The reaction O-H* + MoOCl4 → O-MoOCl3* + HCl at a full inhibitor layer of ethanol (bound by EtOH + OH* → C2H5O* + H2O; 3.4 per nm²) on amorphous SiO2 with 4.1 OH per 100 Å² of surface (surface cell area 1.45 nm², p = 10 Pa) was studied in transition-state theory on HSE06-D3(BJ)//r2SCAN+rVV10 (remark: not checked against measurements; one patch of a glass that a learned potential made; the slab has a lower form; with estimated vibrations), where its log10 of the rate constant of the reaction from the adsorbed state in s⁻¹ (400 °C) equals -2.7. The reaction Mo(PhEt)2 → Mo(PhEt)* + PhEt* (Mo(PhEt)2 = bis(ethylbenzene)molybdenum) at a full inhibitor layer of butylphosphonic acid (bound by BuPO3H2 → PC4H10O3* + ½ H2; 5.9 per nm²), less one molecule per cell, on clean Mo(110) (surface cell area 1.54 nm², p = 10 Pa) was studied in transition-state theory on optB88-vdW//r2SCAN+rVV10 (remark: not checked against measurements; a structure isn't fully relaxed; a surface atom is drawn up, over an unknown barrier; from a constrained structure, not a true saddle; its electronic state is in doubt; the inhibitors move aside, over an unknown barrier; the reference layer relaxed to a lower form; with estimated vibrations), where its log10 of the rate constant of the reaction from the adsorbed state in s⁻¹ (250 °C) equals -68.1. Within transition-state theory on rev-vdW-DF2//r2SCAN+rVV10, the reaction BuNH2 → C4H10N* + H* (by N-H scission; BuNH2 = butylamine) on bare Ru(0001) (1.01 nm² cell, gas at 10 Pa) (remark: this method missed its lab check on sticking probabilities; with estimated vibrations) is found to have a log10 of the rate constant of the reaction from the adsorbed state in s⁻¹ (250 °C) of 2.6. Within transition-state theory on HSE06-D3(BJ)//r2SCAN+rVV10, the reaction O-H* + Ru(tmm)(CO)3 → O-Ru(CO)3(tmm·H)* (Ru(tmm)(CO)3 = tricarbonyl(trimethylenemethane)ruthenium) at a full inhibitor layer of ethanol (bound by EtOH + OH* → C2H5O* + H2O; 5.9 per nm²), less one molecule per cell, on amorphous HfO2 with 6.7 OH per 100 Å² of surface (surface cell area 1.19 nm², p = 10 Pa) (remark: not checked against measurements; from a constrained structure, not a true saddle; one patch of a glass that a learned potential made; with estimated vibrations) is found to have a log10 of the rate constant of the reaction from the adsorbed state in s⁻¹ (250 °C) of -11.1. The reaction [C2H5O]* + Hf(NMe2)4 → NMe2* + [C2H5O]Hf(NMe2)3 (Hf(NMe2)4 = tetrakis(dimethylamido)hafnium) at a full inhibitor layer of ethanol (bound by EtOH + OH* → C2H5O* + H2O; 3.4 per nm²), less one molecule per cell, on amorphous MoO3 with an OH density of 4.1 nm⁻², as a model of native Mo oxide (surface cell area 1.46 nm², p = 10 Pa) was studied in transition-state theory on rev-vdW-DF2//r2SCAN+rVV10 (remark: not checked against measurements; a higher saddle may lie on the way; a structure isn't fully relaxed; from a constrained structure, not a true saddle; its electronic state is in doubt; one patch of a glass that a learned potential made; with estimated vibrations), where its log10 of the rate constant of the reaction from the adsorbed state in s⁻¹ (250 °C) equals 9.7. Within transition-state theory on rev-vdW-DF2//r2SCAN+rVV10, the reaction Ru(EtCp)2 → Ru(EtCp)* + EtCp* (Ru(EtCp)2 = bis(ethylcyclopentadienyl)ruthenium) at a full inhibitor layer of pyrrole (bound by pyrrole → C4H4N* + ½ H2; 4.0 per nm²) on bare Cu(111) (1.48 nm² cell, gas at 10 Pa) (remark: not checked against measurements; from a constrained structure, not a true saddle; the inhibitors move aside, over an unknown barrier; with estimated vibrations) is found to have a log10 of the rate constant of the reaction from the adsorbed state in s⁻¹ (250 °C) of -24.0. The reaction N-H* + Hf(OtBu)4 → N-Hf(OtBu)3* + tBuOH (Hf(OtBu)4 = tetrakis(tert-butoxo)hafnium) at a full inhibitor layer of acetylacetone (enol) (bound by Hacac + NH2* → C5H7O2* + NH3; 3.4 per nm²) on NH2/NH-terminated amorphous Si3N4 (4.3 NH2/nm², 4.3 NH/nm²) (surface cell area 1.16 nm², p = 10 Pa) was studied in transition-state theory on HSE06-D3(BJ)//r2SCAN+rVV10 (remark: not checked against measurements; crowded by its periodic images; from a constrained structure, not a true saddle; its edge-sharing tetrahedra may be unusually reactive; one patch of a glass that a learned potential made; other bonds change too; the slab has a lower form; with estimated vibrations), where its log10 of the rate constant of the reaction from the adsorbed state in s⁻¹ (250 °C) equals -71.3. Within transition-state theory on rev-vdW-DF2//r2SCAN+rVV10, the reaction SiMe2(nOct)(NMe2) → SiMe2(nOct)* + NMe2* (SiMe2(nOct)(NMe2) = (dimethylamino)dimethyl(octyl)silane) on amorphous Al2O3 with 7.2 OH per 100 Å² of surface (surface cell area 2.22 nm², p = 10 Pa) (remark: this method missed its lab check on sticking probabilities; a lower path may exist; crowded by its periodic images; one patch of a glass that a learned potential made; the slab has a lower form; with estimated vibrations) is found to have a log10 of the rate constant of the reaction from the adsorbed state in s⁻¹ (250 °C) of -6.1. Within transition-state theory on rev-vdW-DF2//r2SCAN+rVV10, the reaction [C6H6N]* + Ru(tmm)(CO)3 → [C6H6N]Ru(tmm)(CO)2* + CO (Ru(tmm)(CO)3 = tricarbonyl(trimethylenemethane)ruthenium) at a full inhibitor layer of aniline (bound by aniline + OH* → C6H6N* + H2O; 3.8 per nm²), less one molecule per cell, on native-oxide model for ruthenium consisting of a disordered RuO2 layer on Ru(0001) with 3.8 OH per square nanometre (surface cell area 1.57 nm², p = 10 Pa) (remark: not checked against measurements; a spectator ligand has slipped on or left its metal; from a constrained structure, not a true saddle; its electronic state is in doubt; one patch of a glass that a learned potential made; the true top may be higher; with estimated vibrations) is found to have a log10 of the rate constant of the reaction from the adsorbed state in s⁻¹ (250 °C) of -14.4. Within transition-state theory on rev-vdW-DF2//r2SCAN+rVV10, the reaction Ru(PhEt)(Et-chd) → Ru(PhEt)* + Et-chd* (Ru(PhEt)(Et-chd) = (1-ethyl-1,4-cyclohexadiene)(ethylbenzene)ruthenium) at a full inhibitor layer of ethanol (bound by EtOH → C2H5O* + ½ H2; 6.7 per nm²) on pristine (100) surface of TiN (surface cell area 1.78 nm², p = 10 Pa) (remark: not checked against measurements; a surface atom is drawn up, over an unknown barrier; from a constrained structure, not a true saddle; its electronic state is in doubt; with estimated vibrations) is found to have a log10 of the rate constant of the reaction from the adsorbed state in s⁻¹ (250 °C) of -52.3. The reaction Mo(CO)6 → Mo(CO)5* + CO* at a full inhibitor layer of benzenethiol (bound by PhSH → C6H5* + S* + ½ H2; 2.0 per nm²) on bare W(110) (1.48 nm² cell, gas at 10 Pa) was studied in transition-state theory on optB88-vdW//r2SCAN+rVV10 (remark: not checked against measurements; with estimated vibrations), where its log10 of the rate constant of the reaction from the adsorbed state in s⁻¹ (250 °C) equals 1.6. Within transition-state theory on HSE06-D3(BJ)//r2SCAN+rVV10, the reaction Si-H* + SiH3Me → Si-SiH2Me* + H2 (SiH3Me = methylsilane) on Si(100)-(2×1), with one H on each dimer atom (1.18 nm² cell, gas at 10 Pa) (remark: r2SCAN+rVV10 missed its lab check on sticking probabilities; with estimated vibrations) is found to have a log10 of the rate constant of the reaction from the adsorbed state in s⁻¹ (250 °C) of -9.3. The reaction Ru(tmm)(CO)3 → Ru(tmm)(CO)2* + CO (Ru(tmm)(CO)3 = tricarbonyl(trimethylenemethane)ruthenium) at a full inhibitor layer of acetic acid (bound by AcOH + OH* → C2H3O2* + H2O; 3.9 per nm²), less one molecule per cell, on amorphous Ta2O5 with 4.7 OH per 100 Å² of surface (surface cell area 1.27 nm², p = 10 Pa) was studied in transition-state theory on optB88-vdW//r2SCAN+rVV10 (remark: not checked against measurements; from a constrained structure, not a true saddle; one patch of a glass that a learned potential made; the slab has a lower form; with estimated vibrations), where its log10 of the rate constant of the reaction from the adsorbed state in s⁻¹ (250 °C) equals -5.8. Within transition-state theory on HSE06-D3(BJ)//r2SCAN+rVV10, the reaction [C6H5N]H* + HfCl4 → [C6H5N]HfCl3* + HCl at a full inhibitor layer of aniline (bound by aniline + OH* → C6H6N* + H2O; 2.3 per nm²), less one molecule per cell, on hydroxylated m-ZrO2(-111) slab carrying 4.5 bridging OH per nm² (surface cell area 1.33 nm², p = 10 Pa) (remark: not checked against measurements; a higher saddle may lie on the way; from a constrained structure, not a true saddle; with estimated vibrations) is found to have a log10 of the rate constant of the reaction from the adsorbed state in s⁻¹ (250 °C) of -2.1.